DFT results

Task: estimate the PBEsol on rescaled r2SCAN geometries result for a freestanding NW (wire axis ∥ [100], D = 0.43 nm) of cobalt monosilicide in P2_13 (6 atoms per unit cell, composition Co3Si3) (remark: this method missed its lab check on elements' work functions; partly reconstructed from the ideal cut).
Answer: work function 4.69 eV

Task: estimate the rev-vdW-DF2//r2SCAN+rVV10 result for the reaction Cl* + SiH3* → SiH3Cl (ligand's removal by a reducing agent's fragment; following SiH3Cl → SiH3* + Cl*; the grafted Si is bonded to three Mo of the surface) on clean (110) surface of Mo (lateral cell area of 1.12 nm²) (remark: not checked against measurements).
Answer: reaction energy (to the separated products) 3.53 eV

Task: estimate the r2SCAN+rVV10 result for the reaction Si-O + HF → Si-F + H-O of one molecule with one Si-O bond in OSG network (SiCOH) of composition Si22C22O33H66 with as many CH3 groups as silicon atoms (single typical site: bond length 1.63 Å, Si under attack with 3 O and 1 C neighbors, departing O with 2 Si neighbors and a bond angle of 133°) (remark: barely checked against measurements; the glass is a bond-switching model; probably about 0.2 eV too low, to judge by coupled cluster on molecules).
Answer: transition-state energy (relative to the free gas and the empty glass) 0.87 eV and activation barrier (from the molecule's lowest state beside the bond) 1.16 eV

Task: estimate the r2SCAN ΔSCF on HSE06 geometries result for an O atom (bonded to 2 Si at 1.63 to 1.64 Å with an angle of 136°; 2.5 Å from the defect's centre; 0.6 Å into the amorphous SiO2 from the Si/SiO2 interface at the channel's upper face) at interstitial H (charge +1; 1.3 Å into the amorphous SiO2 from the Si/SiO2 interface at the channel's upper face) in a stack of HfO2/SiO2 on a (001)-oriented silicon substrate (remark: atoms' shifts narrowly missed their lab check; one small model of the interface; not converged with the cell's size).
Answer: core-level O 1s binding-energy shift (relative to the mean line inside the amorphous SiO2 on the channel's upper face without the defect) -0.50 eV